DFT results

We ran r²SCAN+D3(BJ) on a two-dimensional structure of S1 Se1 Zr1 (C2/m) (1-layer slab) and found that its ionization potential is 6.20 eV. When a sheet of 4H-SnS2 (P63mc) (4 layers) is calculated with PBEsol+D3 (remark: doubtful), the ionization potential is 6.29 eV. In experiments on SnS2 (P-3m1), the ionisation energy is 6.44 eV (single crystal, 300 K, slight surface contamination, possible band bending, XPS). We ran WC on the rock-salt lead telluride (001) surface (Fm-3m) (16.1 Å thick film) and found that its ionization potential is 4.66 eV. When PbTe (Fm-3m) is measured, the ionisation energy is 5 eV (sum of gap and electron affinity). When a sheet of MoO3-II (P21/m) (2 layers) is calculated with HSE06@PBE, the ionization potential is 9.57 eV. Experiment gives MoO3 (Pnma) an ionisation energy of 9.5 eV. When a two-dimensional structure of Sn3ZnO4 (tin zinc oxide) (Pmm2) (1-layer slab) is calculated with LAK (remark: doubtful), the ionization potential is 5.16 eV. We ran PBE0@PBE on the ordered Ga0.75Al0.25As (010) surface (Cm) (4.0 Å thick film) and found that its ionization potential is 6.33 eV. When the rutile germanium dioxide (101) surface (P42/mnm) (9.7 Å thick film) is calculated with r²SCAN, the ionization potential is 7.75 eV. When the Al1 F1 Hf1 N2 (11-20) surface (P-6m2) (10.0 Å thick film) is calculated with optB88-vdW, the ionization potential is 4.55 eV. We ran GGA-PBEsol on the (11-20) surface of InAlAsSb (P3m1) (10.8 Å film) and found that its ionization potential is 4.99 eV. When a sheet of InGaSe2 (R3m) (2 layers) is calculated with LDA (remark: doubtful), the ionization potential is 5.94 eV. When the (11-20) surface of Mg2ZnS3 (magnesium zinc sulfide) (P-3m1) (7.3 Å thick film) is calculated with GGA-PBEsol, the ionization potential is 5.30 eV. When a sheet of SnSe2 is calculated with r²SCAN+D3(BJ)-ATM, the ionization potential is 6.33 eV. When a two-dimensional structure of Ga1 In1 S1 Se1 is calculated with HSE (remark: doubtful), the ionization potential is 6.40 eV. We ran r²SCAN on a two-dimensional structure of ordered Hf0.5Ti0.5S2 (C2/c) (thickness of 2 layers) and found that its ionization potential is 6.40 eV. We ran rVV10 on a two-dimensional structure of Mo1 Se1 Te1 (R3m) (1-layer slab) (remark: doubtful) and found that its ionization potential is 5.60 eV. We ran GGA-PBEsol on the zinc tungstate (001) surface (P2/c) (9.9 Å thick film) and found that its ionization potential is 7.81 eV.